First-principles data

tetragonal SiS2 [#137] / r2SCAN+D3(BJ) / minimum optical phonon frequency ω_min at the Γ point (imaginary modes negative): 44.98 cm-1 / Tr(κL)/3 at 300 K: 49.54 W/m-K / κL perpendicular to c at 300 K: 73.57 W/m-K / phonon thermal conductivity along the c-axis at 300 K: 1.477 W/m-K / lattice thermal conductivity (κxx + κyy + κzz)/3 at 300 K with one isotope per element: 51.49 W/m-K
monoclinic ordered Al0.5In0.5NbO4 [#3] / SevenNet-l3i5+D3(BJ) (machine-learned potential) / enthalpy of formation: -2.46 eV per atom
NbPt [P2/m] / r2SCAN / average DOS within approximately ±0.2 eV of the Fermi level: 0.533 states/eV per atom
tetragonal Al3P2Sb [#119], +2% uniaxial strain along [001] / PBEsol (remark: without LO-TO splitting) / top zone-centre optical mode: 412 cm-1
tetragonal CaSiAs2 [#122] / HSE06 / cell volume per atom: 24.2 Å^3/atom
orthorhombic Ag2AsS3 [#44], -4.5% biaxial strain in the (100) plane, other dimensions held / HSE06 (remark: doubtful: it relaxed to a cell whose proportions differ from the given one's by over 8%) / average DOS within approximately ±0.2 eV of the Fermi level: 0.093 states/eV per atom / strain energy Es: 32.78 meV per atom / ⟨σ∥⟩ (tension positive): -5.519 GPa
cubic TaAl3 [#221] / r2SCAN / elastic modulus C44: 98.80 GPa / Poisson's ratio (Hill): 0.276 / longitudinal wave velocity of the polycrystalline aggregate: 5.808 km s⁻¹ / transverse acoustic velocity vT in polycrystalline form: 3.232 km s⁻¹ / Debye temperature from elastic constants: 428.6 K
VIr2Zn [P4/mmm] / PET-OMat-S (machine-learned potential) / cell volume per atom: 14.1 Å^3/atom
SrCo2Si2 [I4/mmm], on the lattice of SrCo2Ge2 / r2SCAN+rVV10 / average DOS within approximately ±0.2 eV of the Fermi level: 0.468 states/eV per atom
trigonal BaMgO2 [#152] / BEEF-vdW / calculated energy band gap: 3.35 eV
monoclinic ordered ZnSe0.25S0.5Te0.25 [#8], +2.4% uniaxial strain along [100] / PBEsol / minimum optical phonon frequency ω_min at the Γ point (imaginary modes negative): 49.33 cm-1
orthorhombic Ta5V [#65], +1.5% biaxial strain in the (010) plane / SevenNet-l3i5 (machine-learned potential) (remark: without LO-TO splitting) / top zone-centre optical mode: 213 cm-1